Computed values

When In5As2PSO2 [Pmm2, #25] is calculated with DFT-PBEsol (remark: doubtful: the cell and its end members may not have kept one structure), the In5As3SO2–In5P3SO2 mixing energy (Pmm2 endmembers as reference) is 2.012 meV/atom.
We ran DFT-HSE06 on YPt3P [P4mm, #99] (-3% biaxial (001) strain at constant perpendicular cell length) and found that its softest optical mode frequency at q = 0 (negative if unstable) is 90.03 1/cm.
We ran DFT-PBEsol on Ba2MgSeO6 [Fm-3m, #225] (remark: doubtful) and found that its average high-frequency dielectric constant is 4.583 and its zero-frequency electronic refractive index (directional average) is 2.141.
When Mg3ZnO4 [P3m1] is calculated with DFT-r2SCAN, the mean atomic volume is 11.8 A^3/atom.
When HfSn2S3Se3 [P3m1] is calculated with TM, the hole eff. mass (directional harmonic avg.) is 0.338 mₑ.
We ran r2SCAN+D3(BJ) on W3MoO8 [Pmm2, #25] and found that its formation energy is -2.06 eV per atom.
We ran N12 on Cd3Hg2S4Te [Imm2, #44] and found that its softest optical mode frequency at q = 0 (negative if unstable) is 27.08 1/cm.
When WMoSi2 [Imm2] is calculated with DFT-HSE06, the softest optical mode frequency at q = 0 (negative if unstable) is 126.5 1/cm.